tetragonal CuInTe2 (copper indium telluride) (P-4m2)
functional: PBE+D3(BJ)
cell length a: 4.280 Å
lattice parameter c: 5.823 Å
calculated density: 6.750 g/cm^3
mean nearest-neighbour distance: 2.802 Å
mean interlayer spacing ⟨d⟩: 5.823 Å
experiment: CuInTe2 (chalcopyrite, I-42d): density 6.1 g/cm³

monoclinic Cd2MgTeS2 (Cc)
functional: DFT (PBEsol)
remark: doubtful: it relaxed to a cell whose proportions differ from the given one's by over 8%
directional harmonic mean hole mass ⟨1/mh*⟩⁻¹: 0.729 mₑ
mixing energy relative to MgCd2S3 and MgCd2Te3 in the Imm2 structure: 13.09 meV atom⁻¹

monoclinic Al6WTi (C2/m), (010) facet, film thickness 3.8 Å
functional: MACE-MPA-0 (machine-learned potential)
surface energy per unit area: 1.87 J/m2

Sr2ZrTiO6 (P4/mmm)
functional: DFT (PBEsol)
E_form: -3.27 eV per atom

tetragonal ordered MgSn0.5Si0.5N2 (I-4), (100) facet, film thickness 9.4 Å
functional: DFT (PBEsol)
conduction band minimum below the vacuum level: 5.07 eV

Li4CdP2 (R-3m), (11-20) surface, 10.9 Å film
functional: r2SCAN meta-GGA
E_vac − E_VBM: 4.41 eV

monoclinic Al5Cu (P2/m)
functional: DFT-LDA
N(E) within ~0.2 eV of EF: 0.388 states/eV per atom

rock-salt scandium mononitride, neutral F_i, 32-atom simulation cell, Sc-rich chemical potentials
functional: SevenNet-l3i5 (machine-learned potential)
defect formation enthalpy ΔHf: 0.12 eV

orthorhombic Hf3Si3N8 (Imm2)
functional: DFT (PBEsol)
remark: doubtful: it includes the strain energy of another functional's geometry
E_form: -1.23 eV per atom

orthorhombic Si2CN4 (Aea2), (100) facet, film thickness 11.0 Å
functional: DFT (PBEsol)
calculated energy band gap: 3.71 eV

trigonal NbSi3C4 (P3m1), N_C (site 2 of 4), site fraction 1/16
functional: PET-OMat-S (machine-learned potential)
substitution energy E_sub: -1.74 eV

AgCl, (001) film, about 11 Å thick, with Cu for the outermost Ag
functional: DFT (PBEsol)
E_vac − E_VBM: 5.22 eV